α-magnesium pyrovanadate, H interstitial defect | r²SCAN with HSE06 band edges | ZPL for capture of a valence-band hole (initial charge state 0) 2.85 eV | structural relaxation energy after a defect of charge 0 captures a hole 0.89 eV | average phonon energy ⟨ħω⟩ for hole trapping at a defect of charge 0 89 meV | S (Huang–Rhys, lower bound) for h⁺ capture at q = 0 10.0 | classical nonradiative hole-trapping barrier (defect charge 0 before capture) 1.09 eV | emission peak energy for radiative hole capture in charge state 0 1.96 eV
YTa3O9 (P21/m), Y vacancy | r²SCAN with HSE06 band edges (remark: By its imaginary polar vibration the perfect crystal would distort at 0 K, and these numbers are for the undistorted form) | zero-phonon transition energy for electron capture by the q = +1 defect 3.41 eV | relaxation energy for electron capture in charge state +1 1.75 eV | mean phonon energy of the q → q − 1 electron-capture transition with q = +1 83 meV | classical barrier for nonradiative electron capture in the +1 charge state 0.39 eV | luminescence band maximum for radiative capture of an electron by the defect with charge +1 1.65 eV | emission FWHM at 300 K for electron capture in charge state +1 0.94 eV
nickel digermanide (Cmce), (100) surface, terminated by half a layer of Ge, with Ni beneath | r²SCAN | Ge surface-atom displacement along the outward normal, referenced to the slab center -0.23 Å
zinc oxide, Ga atom occupying a Zn lattice site neighboring an Ag atom occupying a Zn lattice site | PBE0 | pairing energy (Ag_Zn^{×} + Ga_Zn^{•} ⇌ (Ag_Zn-Ga_Zn)^{•}, energy cost of separating the pair) 0.19 eV | pairing energy (Ag_Zn′ + Ga_Zn^{•} ⇌ (Ag_Zn-Ga_Zn)^{×}, energy cost of separating the pair) 0.56 eV
ErCoSi (Pnma), (001) surface, Er-terminated, with Si beneath | r²SCAN | Er surface-atom displacement along the outward normal, referenced to the slab center -0.39 Å
YPS (Pnma), interstitial H | HSE06 | transition level ε(+1/0) measured from the VBM 0.89 eV | donor ionization energy (+1/0) 0.01 eV
LaTa3O9 (P21/m), O vacancy, Wyckoff position 2e (0.08, 0.25, 0.99), at the chemical potential limit most favorable to the defect | r²SCAN with HSE06 band edges (remark: further charges may be stable; By its imaginary polar vibration the perfect crystal would distort at 0 K, and these numbers are for the undistorted form) | charge-state +2 formation energy (EF at the VB maximum) -7.23 eV | charge-state +1 formation energy (EF at the VB maximum) -2.59 eV | charge-state 0 formation energy (EF at the VB maximum) 2.06 eV
lanthanum oxytelluride (I4/mmm), Te self-interstitial | r²SCAN with HSE06 band edges | emission FWHM at 300 K for electron capture in charge state +1 0.32 eV
tristrontium tungstate (R-3), Nd atom occupying a Sr lattice site | HSE06 (remark: further charges may be stable; 4f levels left out) | transition level ε(+1/0) measured from the VBM 4.07 eV | donor ionization energy (+1/0) 0.67 eV
anorthite (CAS2) (P-1), H interstitial defect, growth conditions giving the lowest defect formation energy | r²SCAN with HSE06 band edges | E_form (EF at midgap) 0.95 eV
Zn4(P2S6)3 (C2/m), P vacancy, site 4i at 0.02 0 0.85 | r²SCAN+rVV10 with HSE06 band edges | ZPL for capture of a valence-band hole (initial charge state 0) 1.40 eV | structural relaxation energy after a defect of charge 0 captures a hole 1.39 eV
garnet YAG, Cu_i diffusion, +1 charge state | RPA+ on r²SCAN's orbitals (remark: this method missed its lab check) | migration energy for three-dimensional diffusion 0.47 eV
cinnabar-type HgSe (P3221), F on Se's site | DD-RSH-CAM | transition level ε(+1/−1) measured from the VBM 1.25 eV | transition level ε(+1/−1) measured down from the CBM 0.24 eV
BaCl2·H2O (Pnma), H vacancy, 4c position, (x, y, z) = (0.08, 0.25, 0.66) | r²SCAN with HSE06 band edges | zero-phonon transition energy for electron capture by the q = 0 defect 4.74 eV | relaxation energy for electron capture in charge state 0 1.78 eV | mean phonon energy of the q → q − 1 electron-capture transition with q = 0 63 meV | classical barrier for nonradiative electron capture in the 0 charge state 1.23 eV | luminescence band maximum for radiative capture of an electron by the defect with charge 0 2.96 eV | emission FWHM at 300 K for electron capture in charge state 0 0.86 eV
GaAlN2 (I-42d), neutral Al vacancy, Al-rich | r²SCAN | formation energy of the unrelaxed defect 10.12 eV | change in total magnetic moment 3 Bohr magnetons
FeIr2 (Cmcm), (010) surface, Fe-terminated, with Ir beneath | r²SCAN | work function 4.78 eV
Ga2O3 (C2/m), Sb migration by the interstitial mechanism, β-phase, charge +3 | r²SCAN | Em along [0 1 0] 0.97 eV | activation barrier for migration along the (1 0 0) plane (upper bound) 1.78 eV | Em (3D, upper bound) 1.98 eV
strontium orthogermanate (Pna21), neutral O vacancy, Wyckoff position 4a at (0.14, 0.33, 0.61), O-rich limit | r²SCAN | E_form 3.92 eV
iridium, diffusion of the Ag_Ir-V_Ir complex | r²SCAN | migration barrier in all three dimensions 2.69 eV | energy of the highest saddle point for an impurity jump 1.07 eV | activation energy for diffusion (Ea) 4.09 eV | energy of vacancy formation 1.58 eV | solute-vacancy binding energy (positive = attractive) 0.18 eV
Na2Mn3Cl8 (R-3m), (10-11) surface, ending in half a plane of Cl over Mn, from the bulk band edges | HSE06 | EA 2.73 eV
Ba2Cu2Cd2S5 (C2/m), S vacancy, site 2a: 0 0 0 | r²SCAN with HSE06 band edges (remark: further charges may be stable) | ZPL for capture of a valence-band hole (initial charge state +1) 1.19 eV | structural relaxation energy after a defect of charge +1 captures a hole 1.00 eV | average phonon energy ⟨ħω⟩ for hole trapping at a defect of charge +1 10 meV | S (Huang–Rhys, lower bound) for h⁺ capture at q = +1 99.0 | classical nonradiative hole-trapping barrier (defect charge +1 before capture) 0.01 eV
indium(III) telluride (Cm) | HSE06 | calculated Eg (1L) 1.09 eV
HgBeTe2 (I-42d), Hg self-interstitial | r²SCAN+rVV10 with HSE06 band edges (remark: further charges may be stable) | transition level ε(+2/0) measured from the VBM 1.00 eV | transition level ε(+2/0) measured down from the CBM 0.91 eV
Ag2MgSnS4 (I-4), Mg on the Ag site, 2a position (0, 0, 0), optimal growth conditions for forming this defect | r²SCAN with HSE06 band edges (remark: further charges may be stable) | charge-state +1 formation energy (EF at the VB maximum) -0.67 eV | charge-state -1 formation energy (EF at the VB maximum) 3.51 eV
Cs2Te2 (Pbam), N atom occupying a Te lattice site, growth conditions giving the lowest defect formation energy | r²SCAN+rVV10 with HSE06 band edges | charge-state +1 formation energy (EF at the VB maximum) 3.61 eV | charge-state 0 formation energy (EF at the VB maximum) 3.97 eV | charge-state -1 formation energy (EF at the VB maximum) 5.18 eV
Ge4Se9 (Pca21), Se vacancy, site 4a: 0.15 0.3 0.09 | r²SCAN+rVV10 with HSE06 band edges (remark: further charges may be stable) | ZPL for capture of a valence-band hole (initial charge state -1) 1.71 eV | structural relaxation energy after a defect of charge -1 captures a hole 0.58 eV | average phonon energy ⟨ħω⟩ for hole trapping at a defect of charge -1 14 meV | S (Huang–Rhys, lower bound) for h⁺ capture at q = -1 40.4 | classical nonradiative hole-trapping barrier (defect charge -1 before capture) 0.55 eV | emission peak energy for radiative hole capture in charge state -1 1.13 eV
Ag6VF12 (R-3), (11-20) surface, Ag-terminated, with F and AgF beneath | r²SCAN | directionally averaged tensile surface stress -0.1 N/m
calcium orthostannate (Pbam), Al atom occupying a Sn lattice site | r²SCAN with HSE06 band edges | emission FWHM at 300 K for electron capture in charge state 0 0.76 eV
alpha-Al2O3 (R-3c), Cl on O's site next to Ge on Al's site | HSE06 (remark: the host may rearrange around Cl_O(-1)) | pairing energy (Cl_O′ + Ge_Al′ ⇌ (Cl_O-Ge_Al)′′, energy cost of separating the pair) 2.21 eV
ZrSi2O6 (C2/c), Co on Zr's site, in the growth that favours it most | r²SCAN with HSE06 band edges (remark: further charges may be stable) | E_form (EF at midgap) 1.00 eV
InSiTe (R-3m), H interstitial defect, growth conditions giving the lowest defect formation energy | r²SCAN+rVV10 with HSE06 band edges | charge-state +1 formation energy (EF at the VB maximum) 1.36 eV | charge-state -1 formation energy (EF at the VB maximum) 1.96 eV
BaRh2Si2 (P21/c), neutral Rh vacancy, Wyckoff position 4e at (0.14, 0.67, 0.67), Rh-rich limit | r²SCAN | E_form 2.75 eV